Simulation summary

When HfV2B6(10-10) surface (P6/mmm) (13.7 Å thick layer) is calculated with GGA-PBEsol, the γ_surf is 3.70 J m⁻². When the (11-20) surface of Pt2PdGe4 (R-3m) (7.9 Å film) is calculated with GGA-PBEsol, the γ_surf is 1.07 J m⁻². When Zr3C2O(010) surface (C2/m) (14.7 Å thick layer) is calculated with AM05 (remark: doubtful: it includes the strain energy of another functional's geometry), the γ_surf is 2.42 J m⁻². We ran PET-MAD-S 1.6 (machine-learned potential) on InGa4As2Sb3(11-20) surface (R3m) (4.3 Å thick layer) and found that its γ_surf is 0.47 J m⁻². When PdNi3(110) surface (P4/mmm) (3.6 Å thick layer) is calculated with mBEEF (remark: doubtful: it includes the strain energy of another functional's geometry), the γ_surf is 1.83 J m⁻². When NaClF2(10-10) surface (R-3m) (5.4 Å thick layer) is calculated with LDA, the γ_surf is 0.47 J m⁻². We ran SOGGA on RbKCdO2(110) surface (I4mm) (11.3 Å thick layer) (remark: doubtful: it includes the strain energy of another functional's geometry) and found that its γ_surf is 0.17 J m⁻². When the (11-20) surface of HfZr2SiC4 (P3m1) (8.6 Å film) is calculated with HSE, the γ_surf is 1.47 J m⁻². We ran PBEsol+D3 on Ca2Cu4SiGe(10-10) surface (P-3m1) (10.6 Å thick layer) (remark: doubtful: it includes the strain energy of another functional's geometry) and found that its γ_surf is 1.70 J m⁻². When Y2Pd2Cu3(100) surface (C2/m) (8.9 Å thick layer) is calculated with PET-MAD-S 1.6 (machine-learned potential), the γ_surf is 1.30 J m⁻². When Sc3CoAg2(010) surface (Cmmm) (6.8 Å thick layer) is calculated with GGA-PBEsol, the γ_surf is 1.41 J m⁻². We ran GGA-PBEsol on the (11-20) surface of Cd2HgSe2Te (P3m1) (6.6 Å film) and found that its γ_surf is 0.28 J m⁻². We ran GGA-PBEsol on Y4NbN5(110) surface (I4) (10.6 Å thick layer) and found that its γ_surf is 1.85 J m⁻². When the (001) surface of YScPd (Pnma) (16.6 Å film) is calculated with HSE (remark: doubtful: it includes the strain energy of another functional's geometry), the γ_surf is 1.21 J m⁻². When Mg6AuGa(100) surface (I4/mmm) (9.8 Å thick layer) is calculated with GGA-PBEsol, the γ_surf is 0.69 J m⁻². When Pt2PdB(100) surface (Cmcm) (8.4 Å thick layer) is calculated with mBEEF (remark: doubtful: it includes the strain energy of another functional's geometry), the γ_surf is 1.64 J m⁻².